With DFT (r2SCAN), we obtain for trigonal BaCaCu2Si2 (P-3m1, trigonal) a single-crystal elastic constant C11 of 111 GPa, a single-crystal elastic constant C12 of 58.0 GPa, a single-crystal elastic constant C13 of 36.4 GPa, a single-crystal elastic constant C33 of 83.4 GPa, a single-crystal elastic constant C44 of 32.8 GPa and a single-crystal elastic constant C14 of 3.6 GPa.
With DFT (r2SCAN), we obtain for Sc2Zn3Ga (Fmmm) a DOS at the Fermi level of 0.51 per eV per atom.
With DFT (r2SCAN), we obtain for monoclinic AuZnGa2 (P2_1/m, monoclinic) a principal component of the electric field gradient at the zinc site of 6.40 ×10²¹ V/m², an EFG asymmetry parameter η at the Zn site of 0.99, a magnitude of the Zn quadrupole coupling constant of 18.9 MHz, a highest pure quadrupole resonance frequency of zinc of 5.00 MHz, a principal component of the electric field gradient at the gallium site of 2.45 ×10²¹ V/m² and an EFG asymmetry parameter η at the Ga site of 0.61.
With r2SCAN+U, we obtain for tetragonal Y2CuO4 (I4/mmm, tetragonal) a net spin moment of 0.00 μB per atom.
With r2SCAN+rVV10, we obtain for hexagonal Am2AtBr3 (P6_3mc, hexagonal) a net spin moment of 2.33 μB per atom.
Calculations on tetragonal C32H32ClN4O4Ru2 (I-4, tetragonal) with r2SCAN+rVV10 yield a principal component of the electric field gradient at the chlorine site of 11.4 ×10²¹ V/m², an EFG asymmetry parameter η at the Cl site of 0.00, a magnitude of the Cl quadrupole coupling constant of 22.6 MHz and a highest pure quadrupole resonance frequency of chlorine of 11.3 MHz.
Calculations on monoclinic Zn2V3O8 (C2/m, monoclinic) with hybrid DFT (HSE06) yield a calculated E_g of 2.57 eV.
With DFT (r2SCAN), we obtain for tetragonal La2CoIn8 (P4/mmm, tetragonal) (remark: metallic, and in good metals electrons carry most of the heat) a ratio of bulk modulus to shear modulus of 1.69, a speed of longitudinal sound waves of 3.72 km/s, a transverse sound velocity of 2.14 km/s, a mean acoustic wave velocity of 2.38 km/s, a Θ_D of 242 K and a κ_min of 0.52 W/mK.